First-principles data

Formula  Space group  Case  Theory  Remark  Calculated Eg^dir [eV]  experiment
rock-salt silicon carbide  -  -  GFN1-xTB (tight binding)  -  6.025  SiC (cubic, F-43m): smallest direct gap = 6.0 eV (300 K)
NaSbSeTe  -  two-dimensional crystal, -1.2% uniaxial strain along the shortest lattice vector  HSEsol  -  0.450  -
orthorhombic NaZnHCl2  Pmmm  -  HSE06@PBE  -  4.815  -
rhombohedral PbZnS2  R-3m  at p = 4 GPa  PW91  doubtful: the gap is so narrow that the bands may be crossed or inverted  0.947  -